First-principles data

CaVOSe2 [C2/m, no. 12] was studied in DFT-r2SCAN, where its highest phonon frequency equals 689 cm-1, its mean phonon frequency equals 211 cm-1, its Debye temperature of the mean phonon frequency equals 404 K, its widest phonon gap equals 171 cm-1, its zero point energy equals 39.2 meV/atom and its isochoric specific heat at 298 K equals 0.424 J/(g K).
V2SiO5 [Fddd, no. 70] (at 300 kelvin) was studied in r²SCAN+U, where its frequency below which heat is carried (50%) equals 124 cm-1 and its frequency below which heat is carried (90%) equals 257 cm-1.
KBe2(BO3)F2 [R32, no. 155] was studied in DFT-r2SCAN, where its largest shear thickness coupling k2 equals 0.0 %, its largest clamped film e31f equals 0.04 C/m² and its largest harvesting figure equals 0.04 GPa.
Rb4ThO4 [C2/m, no. 12] (at 300 kelvin) was studied in DFT-r2SCAN, where its median speed (heat carriers along the best direction) equals 1.6 km/s and its median lifetime (heat carriers along the best direction) equals 8.0 ps.
betaII-Li2MnSiO4 (at 300 kelvin) was studied in r²SCAN+U, where its median speed (heat carriers along the worst direction) equals 2.5 km/s and its median lifetime (heat carriers along the worst direction) equals 18 ps.
Within DFT-r2SCAN, BaRuIrO6 [P312] (at 600 K) is found to have a median speed (heat carriers along the worst direction) of 1.4 km/s and a median lifetime (heat carriers along the worst direction) of 5.2 ps.
Ba2Ca2BiPO [I4mm, no. 107] was studied in r²SCAN and r²SCAN+rVV10, where its static dielectric constant equals 21.5.
TlCu(SO4)(OH) [P21/m, no. 11] was studied in r²SCAN+rVV10 and HSE06, where its strongest infrared line equals 1150 cm-1, its strongest infrared line's intensity equals 898 km/mol, its total infrared intensity equals 5207 km/mol and its highest polar longitudinal frequency equals 3665 cm-1.
SrVO3 [I4/mcm, no. 140] was studied in r²SCAN+U (remark: without LO-TO splitting), where its highest zone-center phonon equals 746 cm-1.
TaW3 [P2/m] was studied in DFT-r2SCAN, where its highest phonon frequency equals 227 cm-1, its mean phonon frequency equals 163 cm-1, its Debye temperature of the mean phonon frequency equals 312 K, its widest phonon gap equals 0 cm-1, its zero point energy equals 30.2 meV/atom and its isochoric specific heat at 298 K equals 0.129 J/(g K).
KYSiS4 [P21] was studied in DFT-r2SCAN, where its elastic constant (C44) equals 9.1 GPa, its elastic constant (C55) equals 12.6 GPa, its elastic constant (C66) equals 18.6 GPa, its elastic constant (C15) equals -8.8 GPa, its elastic constant (C25) equals 0.0 GPa and its elastic constant (C35) equals -1.0 GPa.
Sr3P2S8 [R-3c, no. 167] was studied in r²SCAN and r²SCAN+rVV10, where its highest polar longitudinal frequency equals 587 cm-1.
Within DFT-r2SCAN, BaSm2PtO5 [P4/mbm, no. 127] (at 600 kelvin) is found to have a median free path (heat carriers) of 4.0 nm, a median speed (heat carriers) of 2.4 km/s and a median lifetime (heat carriers) of 2.0 ps.
BaAg2GeTeS3 [P1, no. 1] was studied in r²SCAN+rVV10 and r²SCAN (remark: signs depend on the cell's orientation), where its piezoelectric strain coefficient (d31) equals 9.5 pC/N, its piezoelectric strain coefficient (d32) equals -7.1 pC/N, its piezoelectric strain coefficient (d33) equals 10.7 pC/N, its piezoelectric strain coefficient (d34) equals 3.9 pC/N, its piezoelectric strain coefficient (d35) equals -4.4 pC/N and its piezoelectric strain coefficient (d36) equals 20.7 pC/N.
Within r²SCAN+U+rVV10 and HSE06, Bi2CoO3(SO4) [Pbcm, no. 57] is found to have a static dielectric constant of 16.2.
Within DFT-r2SCAN, LaBN2 [P-1] (at 300 K) is found to have a median free path (heat carriers) of 36 nm, a median speed (heat carriers) of 2.7 km/s and a median lifetime (heat carriers) of 11 ps.